Computed values

1. a-InGaZnO4 obtained at a quenching rate of 270 K ps⁻¹, In atom (bonded to 6 O; 3.76 Å from the defect) at an O vacancy holding one H (charge +1; as H on metal; the missing O was bonded to 2 In and 2 Zn; nearest metals In at 1.9 Å, In at 2.4 Å, Zn at 2.8 Å, Zn at 2.8 Å and Zn at 3.0 Å): HSE06 on r2SCAN geometries (remark: such values missed their lab check, which had only other elements; a learned potential made the glass; the sign means little, as η is near 1) C_Q(¹¹⁵In) 244 MHz